First-principles data

tetragonal spinel Cu2GeO4 by DFT-r2SCAN => tensile strain at the peak stress 112 %, ideal tensile strength along c 26.3 GPa
rhombohedral Zr2MgH6 in R-3m, no. 166, element: H by r2SCAN, harmonic => lowest optical phonon at Γ (negative if imaginary) by r2SCAN 115 cm⁻¹, highest phonon at Γ without the LO shift by r2SCAN 1482 cm⁻¹, lowest phonon among the waves that double the cell (negative if imaginary) by r2SCAN 69 cm⁻¹, most imaginary phonon (negative, or 0 if there is none) by r2SCAN 0 cm⁻¹, top of the phonon spectrum by r2SCAN 1482 cm⁻¹, mean phonon frequency by r2SCAN 804 cm⁻¹
tetragonal Sn4Pd15Mn in P4/mmm, no. 123 by DFT-r2SCAN => density 11.17 g/cm³, energy above competing phases 9 meV/atom, cohesive energy 4.35 eV/atom, states at Fermi level 0.43 per eV per atom
scheelite-type scandium vanadate in I41/a, no. 88 by the RPA on formation and cohesion (on r2SCAN's orbitals) => formation energy by the RPA -3.00 eV per atom